Computed values

Q: What does PBE0-D3(BJ)//ωB97X-D3(BJ) give for the reactant complex of the gas-phase protolysis WH2Cp2 + CH3C(O)OH → WH2(CH3C(O)O)Cp + CpH (singlet) (remark: not checked against measurements)?
A: The enthalpy at 298 K relative to the separated reactants is -40.0 kJ/mol.

Q: What does r²SCAN ΔSCF on r²SCAN+rVV10 geometries give for a surface O atom (bonded to 2 La, and to Si of the adsorbate; 0.1 Å above the adsorbate-free surface's top heavy atom) beside reacted SiCl4 (split into Cl3Si (on O) and Cl (on La)) on hydroxylated hexagonal La2O3(0001), with 10.0 OH per nm² (coverage 0.83 per nm²) (remark: its lab check passed, but had no case like this; one of several forms of this termination; the surface is metastable, as it has a lower form; the substrate's O line converged slowly; other products may be lower; a little less sure, as it converged slowly)?
A: The core-level O 1s binding-energy shift (relative to the substrate's own line) is 2.18 eV and the final-state (screening) part of the O 1s shift (relative to the substrate's own line) is 1.06 eV.

Task: estimate the binary-encounter-Bethe (BEB) theory on G0W0 levels//ωB97X-D3(BJ) result for gaseous AlH3(NEtMe2) (name: (ethyldimethylamine)trihydridoaluminium (DMEAA)) (remark: this method missed its lab check).
Answer: peak total electron-impact ionization cross section 18.3 Å²

Q: What does HSE06 give for Pd in an interstitial position in zinc blende AlP in F4̄3m?
A: The distance from the Pd atom to its nearest neighbour, P (charge +1) is 2.41 Å.

Task: estimate the LAK on r²SCAN geometries result for an O atom (bonded to 2 Ga and 1 Zn; 3.22 Å from the defect) at an O vacancy (charge 0; the missing O was bonded to 3 Ga; nearest metals Ga at 1.4 Å, Ga at 1.6 Å, Ga at 2.0 Å, Zn at 3.4 Å and Ga at 3.5 Å) in amorphous gallium zinc oxide with an atomic Ga:Zn ratio of 2:1 (remark: such values missed their lab check; a learned potential made the glass).
Answer: quadrupole coupling C_Q of ¹⁷O -4.54 MHz

Q: What does PBEsol + harmonic transition-state theory on rescaled r²SCAN geometries and vibrations give for C interstitial migration in MoP in P6̄m2 (fastest diffusion direction, in the (001) plane, p(CH₄) = p(H₂) = 1 bar, assuming a dilute solution and no compound formation) (remark: not checked against measurements)?
A: The log10 of the permeability in atoms/(m s) (100 °C) is -53.2, the log10 of the permeability in atoms/(m s) (400 °C) is -17.2 and the log10 of the permeability in atoms/(m s) (800 °C) is -0.3.

Q: What does HSE06 on r²SCAN geometries give for an O atom (bonded to 4 Zn; 3.76 Å from the defect) at an O vacancy holding two H (charge +2; as one H on metal and a hydroxyl; the missing O was bonded to 4 Zn; nearest metals Zn at 1.9 Å, Zn at 2.0 Å, Zn at 2.2 Å, Zn at 2.4 Å and Zn at 2.7 Å) in amorphous indium zinc oxide with an atomic In:Zn ratio of 1:5 (remark: such values missed their lab check; a learned potential made the glass)?
A: The quadrupole coupling C_Q of ¹⁷O is -2.47 MHz.

Task: estimate the RPBE//rev-vdW-DF2 result for MoOBr adsorbed on the Si-terminated Mo₃Si(110) surface pre-covered by 8.9 O nm⁻² (slab cell with a surface area of 1.35 nm²) (remark: the same calculation in rev-vdW-DF2 missed its lab check on clean surfaces; the surface itself rearranges; the layer has a lower arrangement that the search missed).
Answer: adsorption energy (negative if bound) -3.48 eV